Simulation summary

1. amorphous SiO2 with 4.1 OH per nm², reaction O-H* + O-Ni(acac)* → (O)2Ni* + Hacac (later ligand exchange; following O-H* + Ni(acac)2 → O-Ni(acac)* + Hacac; the grafted Ni is bonded to one O, one OH and one Si of the surface), 1.45 nm² cell: r2SCAN+rVV10 (remark: this method missed its lab check on barriers; a second program differs on some of this step's energies; a spin crossing wasn't calculated; a structure isn't fully relaxed; one patch of a glass that a learned potential made) forward activation energy 0.84 eV, reverse activation energy from the adsorbed products 0.05 eV
2. otherwise clean Si(001)-2×1 with one Ge atom substituted at the nearest equivalent top-layer site that is not bonded to the site, reaction SiH2Cl* → SiH2* + Cl* (decomposition of an adsorbed fragment; the group's Cl moves to a surface Si atom that is three or more bonds from its site, and its Si atom bonds to a surface Si atom that is two bonds from its site) at the two atoms of one dimer (Si-SiH2Cl and Si-Cl), 2.36 nm² cell: HSE06-D3(BJ)//r2SCAN+rVV10 (remark: r2SCAN+rVV10 missed its lab check on barriers; a state with two lone dangling bonds may have a lower, spin-polarized form; the reference surface relaxed to a lower form) forward activation energy 0.57 eV, ΔE‡_rev 1.04 eV
3. (2×1) Si(100) with Cl on every dimer atom, one each, etch step Cl(g) → Cl (on its neighbour Si), with the surface's C-Si (the named bond) parted (the first reaction of Cl• near the C-Si dimer bond of (*Si)2(*SiCl)CCl; C in place of the reacting Si atom), 1.18 nm² cell: r2SCAN+rVV10 (remark: this method missed its lab check on barriers; another bond may react more easily; semilocal DFT tends to lower or remove radicals' barriers; the etchant has already bound at the start; the saddle may be that of another motion) activation barrier from an intermediate 0.65 eV
4. β-Si₃N₄(0001) with Cl and NH coverages of 6.0 and 6.0 nm⁻², etch step (*N)2(*NH)SiCl + HF(g) + HF(g) → (*N)(*NH)SiClF + *NH + HF(g) (HF breaking the Si-N back bond (to *N), with a second HF as the proton's relay), 1.50 nm² cell: HSE06-D3(BJ)//r2SCAN+rVV10 with a CCSD(T) cluster correction (remark: r2SCAN+rVV10 missed its lab check on barriers; a higher saddle may lie on the way; the saddle covers only a later part of the step) activation barrier relative to the adsorbed reactants 2.34 eV, E(TS) − E(separated reactants) 1.87 eV
5. H-terminated Ge(110) (one H per surface Ge atom), etch step Br2(g) → Br (on a further Ge and a further Ge) + Br (on a further H), with the surface's Ge-Ge and Ge-H parted, which frees HBr (the first reaction of Br2 near the Ge-Ge back bond of (*Ge)(*GeH)2GeH), 1.36 nm² cell: HSE06-D3(BJ)//r2SCAN+rVV10 (remark: r2SCAN+rVV10 missed its lab check on barriers; another bond may react more easily) activation barrier relative to the adsorbed reactants 0.81 eV, E(TS) − E(separated reactants) 0.43 eV, backward activation energy Ea,b 0.99 eV
6. clean GaN (112̄0), reaction Mg(C5H5)2(g) → MgC5H5* + C5H5* (dissociative adsorption; MgC5H5 goes to the Ga atom and C5H5 to the N atom) at two top atoms that face each other across a trough (bare Ga and bare N), 1.14 nm² cell: RPBE//r2SCAN+rVV10 (remark: r2SCAN+rVV10 missed its lab check on barriers; a higher saddle may lie on the way; a lower path may exist; crowded by its periodic images; one fragment hasn't reached its own site; the saddle covers only a later part of the step) activation barrier relative to the adsorbed state 2.72 eV, apparent activation energy (TS relative to the separated reactants) 2.76 eV, Ea,overall (largest energy increase from any state to a later one) 2.76 eV